First-principles data

MACE-MPA-0 (machine-learned potential) run on Ag₂ZnSiO₄ (C2/m) finished: bulk modulus = 135 GPa